Simulation summary

* bare Pnma-NiSi(010) (b < a, c), HfCl4 adsorbed on a full inhibitor layer of butanethiol (bound by BuSH → C4H9S* + H*; 4.4 per nm²), less one molecule per cell,, A = 1.13 nm² per cell: rev-vdW-DF2//r²SCAN+rVV10 (remark: not checked against measurements; includes a rearrangement of the surface; the reference layer relaxed to a lower form; the slab has a lower form) adsorption energy for molecular (undissociated) adsorption, negative if favorable -1.14 eV